compound & system & theory & remark & mean length of the stretching bonds [Å] & Cartesian force constant between the bond's two atoms (along the bond) [eV/Å²] & hydrogen-bond length from H to O [Å] \\
\hline
amorphous SiO2 with 4.1 OH per nm² & band of the O-H stretch of hydrogen-bonded OH bonded to Si (the lower in wavenumber of 2 such; one mode per cell) at the reacting site before the step O-H* + SiMe3(OMe) → O-SiMe2(OMe)* + CH4, 1.5 nm² cell & r2SCAN+rVV10 & one small patch, and a learned potential made the glass & 0.974 & 42.7 & 1.70 \\